When random substitution of aluminum by tantalum in AlRu (space group Pm-3m) (6.1 defects per 100 lattice sites, i.e. 12% of the Al sublattice) is calculated with DFT-PBEsol, the shortest Ta–Ta distance is 3.06 angstrom, the d_min(Ta–Al) is 2.92 angstrom, the d_min(Ta–Ru) is 2.56 angstrom, the shortest Al–Al distance is 2.92 angstrom, the d_min(Al–Ru) is 2.55 angstrom and the shortest Ru–Ru distance is 2.92 angstrom.

When random substitution of rhodium by tantalum in Rh (space group Fm-3m) (2.9 defects per 100 lattice sites) is calculated with DFT-PBEsol, the shortest Ta–Ta distance is 2.91 angstrom, the d_min(Ta–Rh) is 2.57 angstrom and the shortest Rh–Rh distance is 2.61 angstrom.